{"formula": "Cs5PtAu2", "sg": "Pbam", "xc": "r2SCAN meta-GGA", "Cs 5p orbital occupancy per atom": 6.0, "centre of gravity of the occupied Cs 5p states with respect to the Fermi energy [eV]": -10.72, "Pt 5d orbital occupancy per atom": 9.7, "centre of gravity of the occupied Pt 5d states with respect to the Fermi energy [eV]": -1.97, "Au 5d orbital occupancy per atom": 9.9, "centre of gravity of the occupied Au 5d states with respect to the Fermi energy [eV]": -4.31}